Within r²SCAN with the gap of HSE06, with independent particles, AlGaTeO<sub>6</sub> (P4<sub>2</sub>nm) is found to have a max. principal optical refractive index extrapolated to zero photon energy of 1.94 and an oscillator energy in the single-oscillator model of refractive index dispersion of 11.1 eV. The (110) surface of Cs3Lu2Ge3TaTeO16 (Cm) was studied in r2SCAN meta-GGA (remark: may be polar), where its surface energy equals 0.65 J/m^2. Nb<sub>2</sub>Zr (P6<sub>3</sub>/mmc) was studied in r²SCAN+D4, where its shear modulus equals 31 GPa and its tensile modulus equals 87 GPa. Within r²SCAN+U, RbCrTiV2O8 (P-1) is found to have a K<sub>0</sub> of 154 GPa.